First-principles data

monoclinic PtPd2Ni in C2/m, #12 by r2SCAN meta-GGA → minimum Ni–Pd interatomic distance 2.63 Å, minimum Pd–Pt interatomic distance 2.70 Å
rhombohedral U3ZnK4N8 in R-3m, #166 by r2SCAN meta-GGA → minimum U–N interatomic distance 2.17 Å, minimum Zn–N interatomic distance 2.39 Å, minimum K–N interatomic distance 2.80 Å
AgMnSe2 in P3m1 by r2SCAN meta-GGA → minimum Ag–Se interatomic distance 2.53 Å, minimum Mn–Se interatomic distance 2.56 Å
AgTe2Se3 in I4/mmm by r2SCAN+rVV10 → minimum Ag–Se interatomic distance 2.67 Å, minimum Te–Se interatomic distance 2.80 Å
monoclinic AgNaCsAs in P2_1/m, #11 by r2SCAN+rVV10 → minimum Ag–As interatomic distance 2.54 Å, minimum Na–As interatomic distance 2.96 Å, minimum Cs–As interatomic distance 3.60 Å
rhombohedral Zn7Ag6 in R-3m, #166 by r2SCAN meta-GGA → closest Zn–Zn contact distance 2.51 Å, closest Ag–Ag contact distance 2.66 Å, minimum Ag–Zn interatomic distance 2.75 Å
triclinic SrCaCrP2O8 in P-1, #2 by r2SCAN+U → minimum P–O interatomic distance 1.51 Å, minimum Cr–O interatomic distance 1.99 Å, minimum Ca–O interatomic distance 2.33 Å, minimum Sr–O interatomic distance 2.50 Å
cubic AuMg3Ba in Pm-3m, #221 by r2SCAN meta-GGA → minimum Mg–Au interatomic distance 2.62 Å, minimum Ba–Mg interatomic distance 3.70 Å
rhombohedral ScLiSeS in R3m, #160 by r2SCAN meta-GGA → minimum Sc–S interatomic distance 2.60 Å, minimum Li–S interatomic distance 2.68 Å, minimum Sc–Se interatomic distance 2.69 Å
triclinic C6H6Cl2CuN4 in P-1, #2 by r2SCAN+rVV10 → minimum C–H interatomic distance 1.08 Å, closest N–N contact distance 1.12 Å, minimum C–N interatomic distance 1.34 Å, minimum Cu–N interatomic distance 2.01 Å, minimum Cu–Cl interatomic distance 2.23 Å
hexagonal Hf4InN3 in P6_3/mmc, #194 by r2SCAN meta-GGA → minimum Hf–N interatomic distance 2.22 Å, minimum In–Hf interatomic distance 3.08 Å
La2Ni4AuSi3 in P-4m2 by r2SCAN meta-GGA → minimum Ni–Si interatomic distance 2.33 Å, minimum Ni–Au interatomic distance 2.51 Å, minimum La–Ni interatomic distance 3.12 Å
Ag3BiS3 in R-3 by r2SCAN meta-GGA → minimum Ag–S interatomic distance 2.62 Å, minimum Bi–S interatomic distance 2.79 Å
triclinic C16H14Cl2O2 in P-1, #2 by r2SCAN+rVV10 → minimum C–H interatomic distance 1.08 Å, closest C–C contact distance 1.39 Å, minimum C–O interatomic distance 1.41 Å, minimum C–Cl interatomic distance 1.74 Å
tetragonal ZnIr3Sc2Si4 in P-4m2, #115 by r2SCAN meta-GGA → minimum Ir–Si interatomic distance 2.32 Å, minimum Zn–Si interatomic distance 2.44 Å, minimum Sc–Si interatomic distance 2.98 Å
monoclinic InCo2Y2 in C2/c, #15 by r2SCAN meta-GGA → closest Co–Co contact distance 2.19 Å, minimum Co–In interatomic distance 2.71 Å, minimum Y–Co interatomic distance 2.94 Å